Computed values

Formula, Symmetry, System, Theory, Remark, Result
monoclinic Al₇Fe₅La, C2, "Co_Fe defect (next to 7 Al and 3 Fe), 1/10 substitution", DFT-PBEsol, -, "near-Fermi-level density of states (DOS, window half-width ≈ 0.4 eV) 0.699 states/eV per atom; electron spin polarization in an energy window around EF -18.11 %; net μ_spin per cell 14.75 μB; maximum local spin moment 2.056 μB"
monoclinic TiSi₇C₈, Cm, "Tiᵢ× defect, periodic cell with 64 atoms", DD-PBE0, -, calculated largest energy gap near the Fermi level 1.572 eV; calculated energy gap between occupied and unoccupied states 0.661 eV
TaRuCoGa, F-43m, "(110) surface, 6.4 Å film", DFT-PBEsol, -, average nearest-neighbor distance 2.519 Å; film thickness measured between the outermost atomic centers 4.631 Å; smallest interatomic separation 2.455 Å
monoclinic Ta₃Ti₃Ge₄, C2, "Ge_Ta× defect (6-fold site), 30-atom cell, μi = μi(pure element)", r²SCAN+SOC, doubtful: it includes the strain energy of another functional's geometry, E_form 3.4 eV
SnSi4Ge5, R3m, -, optB88-vdW, -, "near-Fermi-level density of states (DOS, window half-width ≈ 0.4 eV) 0.057 states/eV per atom"
orthorhombic CuYS₂(001) slab, P2₁2₁2₁, film 6.2 angstroms in thickness, DFT-HSE06, -, calculated minimum direct energy gap 2.803 eV
In2PSb, P-3m1, "(10-10) surface, 3.4 Å film", PET-OMat-S (machine-learned potential), -, surface formation energy 0.3 J/m2
Sr2Ga2Ge, C2/m, -, DFT-HSE06, -, "near-Fermi-level density of states (DOS, window half-width ≈ 0.4 eV) 0.287 states/eV per atom"